| compound | symmetry | system | theory | density of states within about 0.4 eV of the Fermi level [states/eV per atom] |
|---|---|---|---|---|
| HfRh2Ga | I4/mmm | Pt at the Rh position (Pt_Rh), 1 out of 16 | hybrid DFT (HSE06) | 0.226 |
| MgPd7As2Te2 | I4/mmm | Ge at the As position (Ge_As), 1 out of 4 | r2SCAN+SOC | 0.406 |